BaAg₂GeS₃Se (P2₁) | HSE | mean Ba-site bond distance (CN = 8): 3.352 Å